Calculated properties

## gas-phase dissociative ionization e⁻ + LaCp2(SH) → LaCp(SH) + Cp⁺ + 2 e⁻
B2GP-PLYP-D3(BJ)//ωB97X-D3(BJ) results
remark: not checked against measurements
thermochemical threshold E_th(0 K): 12.84 eV

## amorphous gallium-zinc oxide (5:1 Ga:Zn), O atom (bonded to 2 Ga; to 3 Ga without the defect; 2.70 Å from the defect) at an O vacancy (charge 0; the missing O was bonded to 3 Ga; nearest metals Ga at 1.5 Å, Ga at 1.8 Å, Ga at 2.4 Å, Zn at 3.2 Å and Ga at 3.5 Å)
LAK on r2SCAN geometries results
remark: such values missed their lab check; a learned potential made the glass
¹⁷O quadrupole coupling constant (C_Q): 5.44 MHz

## P21/c monoclinic phase of ZrO2 with Tb dopants at 12.5% of cation sites and charge-neutralizing O vacancies at 3.12% of sites, fully relaxed, single Zr28Tb4O62 SQS
r2SCAN+rVV10 results
ECN of Tb: 6.7
mean Tb bond length: 2.301 angstrom
ECN of Zr: 6.5
mean Zr bond length: 2.136 angstrom
ECN of O: 3.4
mean O bond length: 2.150 angstrom

## chlorinated (-111) facet of m-HfO2 carrying 9.2 Cl per square nanometre, ligand transfer Cl* + Htfac → tfac* + HCl (tfac = trifluoroacetylacetonate), which hands tfac to a top Hf atom (originally bonded to 4 O and 3 Cl), surface unit cell of 1.31 nm²
transition-state theory on HSE06-D3(BJ)//r2SCAN+rVV10 results
remark: r2SCAN+rVV10 missed its lab check on barriers; a higher saddle may lie on the way; a lower path may exist; includes the strain of a crowded layer
common logarithm of the reaction frequency per free site in s⁻¹ at 150 °C, gas supplied at 1 Torr: -10.8
common logarithm of the reaction frequency per free site in s⁻¹ at 250 °C, gas supplied at 1 Torr: -8.8
common logarithm of the reaction frequency per free site in s⁻¹ at 350 °C, gas supplied at 1 Torr: -7.4
log10 of the surface reaction rate constant in s⁻¹ at 150 °C, from the adsorbed state: -4.5
log10 of the surface reaction rate constant in s⁻¹ at 250 °C, from the adsorbed state: -1.4
log10 of the surface reaction rate constant in s⁻¹ at 350 °C, from the adsorbed state: 0.8

## clean (2×2)-reconstructed GaN(000-1) with gallium adatoms, neutral Sn atom on Ga's site, surface cell area 1.05 nm²
r2SCAN+rVV10 results
remark: the polar slab has an unscreened field; the reference has a trapped carrier, so it depends on that one's depth
Bader charge of the Sn atom (in an adatom's place): 1.26 e
second-layer Sn Bader charge: 2.06 e
Bader charge of Sn in layer 4: 2.04 e
Bader charge of Sn in the fifth subsurface layer: 2.05 e

## a Si dangling bond (backed by three N) with added SH near the interface of Si3N4 on the polar faces of GaN, 1.0 Å into the amorphous Si3N4 from interface 2, the N face, (000-1), of GaN against Si3N4
HSE results
remark: one site in one model; the site was built around H, so may be tight; a lower structure may be missing; a nearby site is lower; a lower state of another sort isn't counted; not checked against measurements
binding energy of SH at the defect relative to a free SH radical (positive if bound), same charge +1 before and after: 0.35 eV

## dmap* + H2O2* → Hdmap* + OOH* on Cu(111), Hdmap: 1-dimethylamino-2-propanol, dmap: 1-dimethylamino-2-propoxide
rev-vdW-DF2 results
d(O–H) at the transition state for the bond being cleaved: 1.18 angstrom
length of the forming O-H bond in the transition state: 1.25 angstrom
imaginary frequency of the transition state (magnitude, rigid slab): 339 1/cm
q_Bader(ads) at the TS: -0.64 e
zero-point energy contribution to the forward activation barrier: -0.11 eV

## monoclinic zirconium dioxide, vacancy-Sc pair (V_{O}–Sc_{Zr}), charge +2, spin 1/2, on the O site with 3 Zr at a mean 2.09 Å, about C1 symmetry, nucleus: Zr with 7 O at 2.05 to 2.36 Å, 2.36 Å from the atom with the most spin
r2SCAN on HSE06 geometries results
remark: the isotropic part is numerically unsure by about 3 MHz; the isotropic part lacks core polarization; in a test radical the isotropic part was over 25% off the all-electron value
⁹¹Zr isotropic hyperfine coupling constant: 7.23 MHz

## the aqueous cleavage of the Si-Si bond of SiH(OH)2-SiH3 (a cluster model of silicon) by water (helped by H3PO4), 3 further explicit waters, etchant at 1 mol/L, direct path with no adduct
ωB97M-V/SMD//B3LYP-D4 results
remark: this method missed its lab check
E_elec(RC) rel. to isolated reactants: -45.2 kJ mol⁻¹
electronic energy of the transition state relative to the separated reactants (Si-O forms, Si-Si breaks and 2 H transfers): 43.6 kJ/mol
electronic energy change from the isolated reactants to the product complex: -144.6 kJ mol⁻¹

## rhombohedral InGaZnO4 (R3m) with Ta substituting for 11.1% of the Ga (1.4×10²¹ dopants per cm³), crystalline, Ga and Zn in distinct layers, ordered neutral dopants, lattice constants fixed at pristine r2SCAN values, dopant site symmetry m, SOC neglected
r²SCAN results
remark: not checked against measurements; another form is close in energy, and other methods may prefer it
ratio of free-electron concentration to dopant concentration: 2

## a free-standing (101) film of 6 cation layers cut from anatase (I41/amd) TiO2, 2×1 cell, bare, doped with 2 Al for Ti and 1 O vacancy per 39 Å² cell, dopants in the second cation layer
PBEsol on r2SCAN+rVV10 geometries results
remark: the same calculation in r2SCAN+rVV10 missed its lab check
solute segregation energy E_segr from the film's mid-thickness (negative for favourable segregation): -0.058 eV per Al

## the reaction CH3CH(CH3)OH* → CH3CH(CH2)OH* + H* on Mo(110) precovered with 2.7 CH2CHCH2 per nm², 1.12 nm² cell
harmonic transition-state theory on optB88-vdW//rev-vdW-DF2 results
remark: the same calculation in rev-vdW-DF2 missed its lab check on clean surfaces' barriers; may be too fast, as any rise to the separated fragments isn't counted
base-10 logarithm of the forward reaction rate constant in s⁻¹ at 200 °C: 2.6
base-10 logarithm of the forward reaction rate constant in s⁻¹ at 300 °C: 4.3
base-10 logarithm of the forward reaction rate constant in s⁻¹ at 400 °C: 5.5

## polar Pca2₁ phase of HfO2 with 3.12 cat.% Be and compensating vacancies on 1.56% of O sites, (111) film, equibiaxial strain -2%, one SQS realization (Hf31BeO63), lowest unconstrained path found for polarization switching in 32 f.u.
r2SCAN+rVV10 results
remark: not checked against measurements
energy barrier to polarisation reversal, ΔE_b: 36.1 meV per formula unit

## niobium adatom on tantalum (100)
transition-state theory on PBEsol with r2SCAN+rVV10's prefactor results
remark: the same calculation in r2SCAN+rVV10 missed its lab check on barriers
single-path hopping rate in the most favourable direction at 25 °C: 0.017 s⁻¹
single-path hopping rate in the most favourable direction at 100 °C: 12 s⁻¹
single-path hopping rate in the most favourable direction at 250 °C: 22000 s⁻¹
single-path hopping rate in the most favourable direction at 400 °C: 1.4e+06 s⁻¹

## tetragonal (P42/nmc) Hf0.5Zr0.5O2 with Ge on 6.25% of the cation sites and Ce on 6.25% of the cation sites, stress-free, one quasi-random Hf14Zr14Ge2Ce2O64 cell
GGA-PBEsol results
remark: not checked against measurements
ε_∞ (mean): 5.53

## Ni2Al3 [P-3m1], D513 structure, in tension along [2-1-10], other stresses relaxed
RPBE results
remark: not checked against measurements; in r2SCAN an instability sets in before the peak
engineering strain corresponding to the ideal tensile strength: 22.5 %